Calculated properties

thermal ALD of NiSi on Ni/Si-terminated NiSi(010) (axes b < a < c) from NiCp2, then SiH3Cl, doses: 10 Pa for 2 s then 100 Pa for 10 s, with 5 s purges by a mean-field microkinetic model on RPBE//rev-vdW-DF2 (worse than guessing on published processes) (remark: this model missed its lab check; may include a sideways shift of the top layer, which this method favours; growth from the precursor alone may be false; the model has no sink for the precursor's carbon, so any that stays limits growth; some by-products' volatility is assumed; no growth of NiSi; that may be false, as this functional puts deposition too far uphill) → net Ni growth per cycle (400 °C) 0.022 atoms/nm², net Si growth per cycle (400 °C) 0.044 atoms/nm²